First-principles data

Q: What does DFT (r2SCAN) give for a (130)-oriented Ca₂ZnP₂ surface (Cmc2₁, orthorhombic)?
A: The ionization potential (IP) is 3.57 eV.

Task: estimate the r²SCAN+U result for a (001) slab of CoMn₂O₄ (cobalt manganite) (I4₁/amd, tetragonal).
Answer: ionization potential (IP) 5.19 eV

Q: What does DFT (r2SCAN) give for a (010)-oriented PbGeS₂ surface (P2₁/c, monoclinic)?
A: The ionization potential (IP) is 4.91 eV.

Q: What does DFT (r2SCAN) give for a (100)-oriented B1 calcium monosulfide surface?
A: The ionization potential (IP) is 5.07 eV.

Task: estimate the r²SCAN+rVV10 result for a (112̄0)-oriented K₄MgF₆ surface (R3̄c, rhombohedral).
Answer: ionization potential (IP) 6.51 eV

Q: What does r²SCAN+rVV10 give for a (102)-oriented Cd₃BeSe₄ surface (I4̄2m, tetragonal)?
A: The ionization potential (IP) is 6.04 eV.

Q: What does r²SCAN+rVV10 give for the (001) surface of NaGaCl4 (P212121)?
A: The ionization potential (IP) is 8.11 eV.

Task: estimate the DFT (r2SCAN) result for a (100)-oriented K₃AsSe₃ surface (P2₁3, cubic).
Answer: ionization potential (IP) 4.18 eV